Computed values

When holes in MgOs3B4 [Cmcm] is calculated with HSE06 with spin–orbit coupling, the Seebeck coefficient at 900 K and a carrier concentration of 1e+18 cm⁻³ is -3 uV/K, the Seebeck coefficient at 900 K and a carrier concentration of 1e+19 cm⁻³ is -4 uV/K, the Seebeck coefficient at 900 K and a carrier concentration of 1e+20 cm⁻³ is -4 uV/K and the Seebeck coefficient at 900 K and a carrier concentration of 1e+21 cm⁻³ is -9 uV/K.
We ran HSE06 with spin–orbit coupling on n-type conduction in ordered In0.5Ga0.5N [I-42d] and found that its Seebeck coefficient at 900 K and a carrier concentration of 1e+18 cm⁻³ is -380 uV/K, its Seebeck coefficient at 900 K and a carrier concentration of 1e+19 cm⁻³ is -194 uV/K and its Seebeck coefficient at 900 K and a carrier concentration of 1e+20 cm⁻³ is -67 uV/K.
We ran HSE06 with spin–orbit coupling on holes in W3MoSe4S4 [P-6m2] and found that its Seebeck coefficient at 900 K and a carrier concentration of 1e+18 cm⁻³ is 466 uV/K, its Seebeck coefficient at 900 K and a carrier concentration of 1e+19 cm⁻³ is 347 uV/K, its Seebeck coefficient at 900 K and a carrier concentration of 1e+20 cm⁻³ is 175 uV/K and its Seebeck coefficient at 900 K and a carrier concentration of 1e+21 cm⁻³ is 92 uV/K.
We ran r2SCAN with spin–orbit coupling on holes in Ca5SnS6 [C2/m] and found that its Seebeck coefficient at 900 K and a carrier concentration of 1e+18 cm⁻³ is 765 uV/K, its Seebeck coefficient at 900 K and a carrier concentration of 1e+19 cm⁻³ is 566 uV/K, its Seebeck coefficient at 900 K and a carrier concentration of 1e+20 cm⁻³ is 367 uV/K and its Seebeck coefficient at 900 K and a carrier concentration of 1e+21 cm⁻³ is 162 uV/K.
We ran HSE06 with spin–orbit coupling on n-type conduction in InTiF5 [Immm] and found that its Seebeck coefficient at 900 K and a carrier concentration of 1e+18 cm⁻³ is -840 uV/K, its Seebeck coefficient at 900 K and a carrier concentration of 1e+19 cm⁻³ is -641 uV/K, its Seebeck coefficient at 900 K and a carrier concentration of 1e+20 cm⁻³ is -443 uV/K and its Seebeck coefficient at 900 K and a carrier concentration of 1e+21 cm⁻³ is -245 uV/K.
We ran HSE06 with spin–orbit coupling on holes in CdZnGe2As4 [I-4] and found that its Seebeck coefficient at 900 K and a carrier concentration of 1e+18 cm⁻³ is 483 uV/K, its Seebeck coefficient at 900 K and a carrier concentration of 1e+19 cm⁻³ is 426 uV/K, its Seebeck coefficient at 900 K and a carrier concentration of 1e+20 cm⁻³ is 244 uV/K and its Seebeck coefficient at 900 K and a carrier concentration of 1e+21 cm⁻³ is 108 uV/K.
When holes in KF [Fm-3m] is calculated with HSE06 with spin–orbit coupling (remark: The holes are so heavy that they may hop rather than move in bands, which the calculation assumes), the Seebeck coefficient at 900 K and a carrier concentration of 1e+18 cm⁻³ is 998 uV/K, the Seebeck coefficient at 900 K and a carrier concentration of 1e+19 cm⁻³ is 799 uV/K, the Seebeck coefficient at 900 K and a carrier concentration of 1e+20 cm⁻³ is 601 uV/K and the Seebeck coefficient at 900 K and a carrier concentration of 1e+21 cm⁻³ is 402 uV/K.
When electrons in SrSnTa2O7 [I-4m2] is calculated with r2SCAN with spin–orbit coupling (remark: The undoped crystal's own electrons and holes change the coefficient by 10 μV/K or more up to 10¹⁹ per cm³ at 900 K, and the second set's often at heavier doping and lower temperature too. Those values hang on the gap, and on giving electrons and holes the same relaxation time. r2SCAN usually makes a gap too narrow. HSE06 gives these bands a gap of 1.33 eV), the Seebeck coefficient at 900 K and a carrier concentration of 1e+18 cm⁻³ is -338 uV/K, the Seebeck coefficient at 900 K and a carrier concentration of 1e+19 cm⁻³ is -395 uV/K, the Seebeck coefficient at 900 K and a carrier concentration of 1e+20 cm⁻³ is -215 uV/K and the Seebeck coefficient at 900 K and a carrier concentration of 1e+21 cm⁻³ is -55 uV/K.
When holes in HfVO4F [C2/m] is calculated with r2SCAN with spin–orbit coupling (remark: The holes are so heavy that they may hop rather than move in bands, which the calculation assumes), the Seebeck coefficient at 900 K and a carrier concentration of 1e+18 cm⁻³ is 816 uV/K, the Seebeck coefficient at 900 K and a carrier concentration of 1e+19 cm⁻³ is 618 uV/K, the Seebeck coefficient at 900 K and a carrier concentration of 1e+20 cm⁻³ is 419 uV/K and the Seebeck coefficient at 900 K and a carrier concentration of 1e+21 cm⁻³ is 216 uV/K.
We ran HSE06 with spin–orbit coupling on holes in CaCl2·6H2O [P321] and found that its Seebeck coefficient at 900 K and a carrier concentration of 1e+18 cm⁻³ is 791 uV/K, its Seebeck coefficient at 900 K and a carrier concentration of 1e+19 cm⁻³ is 593 uV/K, its Seebeck coefficient at 900 K and a carrier concentration of 1e+20 cm⁻³ is 394 uV/K and its Seebeck coefficient at 900 K and a carrier concentration of 1e+21 cm⁻³ is 194 uV/K.
We ran r2SCAN with spin–orbit coupling on holes in ordered Mg0.75Zn0.25O [R-3m] and found that its Seebeck coefficient at 900 K and a carrier concentration of 1e+18 cm⁻³ is 841 uV/K, its Seebeck coefficient at 900 K and a carrier concentration of 1e+19 cm⁻³ is 642 uV/K, its Seebeck coefficient at 900 K and a carrier concentration of 1e+20 cm⁻³ is 445 uV/K and its Seebeck coefficient at 900 K and a carrier concentration of 1e+21 cm⁻³ is 253 uV/K.
When holes in Ca3GeO [Pnma] is calculated with r2SCAN with spin–orbit coupling (remark: The undoped crystal's own electrons and holes change the coefficient by 10 μV/K or more up to 10¹⁸ per cm³ at 600 K and up to 10¹⁹ at 900 K, and the second set's often at heavier doping and lower temperature too. Those values hang on the gap, and on giving electrons and holes the same relaxation time. r2SCAN usually makes a gap too narrow. HSE06 gives these bands a gap of 0.65 eV), the Seebeck coefficient at 900 K and a carrier concentration of 1e+18 cm⁻³ is 86 uV/K, the Seebeck coefficient at 900 K and a carrier concentration of 1e+19 cm⁻³ is 287 uV/K, the Seebeck coefficient at 900 K and a carrier concentration of 1e+20 cm⁻³ is 185 uV/K and the Seebeck coefficient at 900 K and a carrier concentration of 1e+21 cm⁻³ is 75 uV/K.
When holes in Zr3SnO8 [P-43m] is calculated with HSE06 with spin–orbit coupling, the Seebeck coefficient at 900 K and a carrier concentration of 1e+18 cm⁻³ is 905 uV/K, the Seebeck coefficient at 900 K and a carrier concentration of 1e+19 cm⁻³ is 706 uV/K, the Seebeck coefficient at 900 K and a carrier concentration of 1e+20 cm⁻³ is 508 uV/K and the Seebeck coefficient at 900 K and a carrier concentration of 1e+21 cm⁻³ is 308 uV/K.
We ran r2SCAN with spin–orbit coupling on holes in zinc-blende AlP [F-43m] and found that its Seebeck coefficient at 900 K and a carrier concentration of 1e+18 cm⁻³ is 740 uV/K, its Seebeck coefficient at 900 K and a carrier concentration of 1e+19 cm⁻³ is 542 uV/K, its Seebeck coefficient at 900 K and a carrier concentration of 1e+20 cm⁻³ is 345 uV/K and its Seebeck coefficient at 900 K and a carrier concentration of 1e+21 cm⁻³ is 160 uV/K.
When n-type conduction in Rb2KRhF6 [Fm-3m] is calculated with HSE06 with spin–orbit coupling, the Seebeck coefficient at 900 K and a carrier concentration of 1e+18 cm⁻³ is -815 uV/K, the Seebeck coefficient at 900 K and a carrier concentration of 1e+19 cm⁻³ is -617 uV/K, the Seebeck coefficient at 900 K and a carrier concentration of 1e+20 cm⁻³ is -418 uV/K and the Seebeck coefficient at 900 K and a carrier concentration of 1e+21 cm⁻³ is -219 uV/K.
When n-type conduction in CdPo [F-43m] is calculated with HSE06 with spin–orbit coupling, the Seebeck coefficient at 900 K and a carrier concentration of 1e+18 cm⁻³ is -54 uV/K and the Seebeck coefficient at 900 K and a carrier concentration of 1e+19 cm⁻³ is -84 uV/K.
We ran HSE06 with spin–orbit coupling on n-type conduction in ScSeS [P-1] and found that its Seebeck coefficient at 900 K and a carrier concentration of 1e+18 cm⁻³ is -732 uV/K, its Seebeck coefficient at 900 K and a carrier concentration of 1e+19 cm⁻³ is -534 uV/K, its Seebeck coefficient at 900 K and a carrier concentration of 1e+20 cm⁻³ is -335 uV/K and its Seebeck coefficient at 900 K and a carrier concentration of 1e+21 cm⁻³ is -131 uV/K.
When n-type conduction in SrWO4 [P4/nbm] is calculated with r2SCAN with spin–orbit coupling, the Seebeck coefficient at 900 K and a carrier concentration of 1e+18 cm⁻³ is -714 uV/K, the Seebeck coefficient at 900 K and a carrier concentration of 1e+19 cm⁻³ is -516 uV/K, the Seebeck coefficient at 900 K and a carrier concentration of 1e+20 cm⁻³ is -321 uV/K and the Seebeck coefficient at 900 K and a carrier concentration of 1e+21 cm⁻³ is -155 uV/K.
We ran HSE06 with spin–orbit coupling on n-type conduction in CaC2O4 [Pmna] and found that its Seebeck coefficient at 900 K and a carrier concentration of 1e+18 cm⁻³ is -790 uV/K, its Seebeck coefficient at 900 K and a carrier concentration of 1e+19 cm⁻³ is -592 uV/K, its Seebeck coefficient at 900 K and a carrier concentration of 1e+20 cm⁻³ is -393 uV/K and its Seebeck coefficient at 900 K and a carrier concentration of 1e+21 cm⁻³ is -189 uV/K.
When holes in BiN2F5 [Immm] is calculated with r2SCAN with spin–orbit coupling (remark: The holes are so heavy that they may hop rather than move in bands, which the calculation assumes), the Seebeck coefficient at 900 K and a carrier concentration of 1e+18 cm⁻³ is 887 uV/K, the Seebeck coefficient at 900 K and a carrier concentration of 1e+19 cm⁻³ is 689 uV/K, the Seebeck coefficient at 900 K and a carrier concentration of 1e+20 cm⁻³ is 490 uV/K and the Seebeck coefficient at 900 K and a carrier concentration of 1e+21 cm⁻³ is 291 uV/K.
When holes in Al(IO3)3 [P6_3] is calculated with HSE06 with spin–orbit coupling (remark: The holes are so heavy that they may hop rather than move in bands, which the calculation assumes), the Seebeck coefficient at 900 K and a carrier concentration of 1e+18 cm⁻³ is 824 uV/K, the Seebeck coefficient at 900 K and a carrier concentration of 1e+19 cm⁻³ is 626 uV/K, the Seebeck coefficient at 900 K and a carrier concentration of 1e+20 cm⁻³ is 427 uV/K and the Seebeck coefficient at 900 K and a carrier concentration of 1e+21 cm⁻³ is 231 uV/K.
We ran HSE06 with spin–orbit coupling on holes in Ca2Si5N8 [Cc] and found that its Seebeck coefficient at 900 K and a carrier concentration of 1e+18 cm⁻³ is 777 uV/K, its Seebeck coefficient at 900 K and a carrier concentration of 1e+19 cm⁻³ is 579 uV/K, its Seebeck coefficient at 900 K and a carrier concentration of 1e+20 cm⁻³ is 380 uV/K and its Seebeck coefficient at 900 K and a carrier concentration of 1e+21 cm⁻³ is 181 uV/K.
When electrons in Ba3CaBi2O9 [P-3m1] is calculated with HSE06 with spin–orbit coupling, the Seebeck coefficient at 900 K and a carrier concentration of 1e+18 cm⁻³ is -461 uV/K, the Seebeck coefficient at 900 K and a carrier concentration of 1e+19 cm⁻³ is -268 uV/K and the Seebeck coefficient at 900 K and a carrier concentration of 1e+20 cm⁻³ is -106 uV/K.
We ran HSE06 with spin–orbit coupling on n-type conduction in Ca2Al2O5 [Fmmm] and found that its Seebeck coefficient at 900 K and a carrier concentration of 1e+18 cm⁻³ is -539 uV/K, its Seebeck coefficient at 900 K and a carrier concentration of 1e+19 cm⁻³ is -343 uV/K and its Seebeck coefficient at 900 K and a carrier concentration of 1e+20 cm⁻³ is -160 uV/K.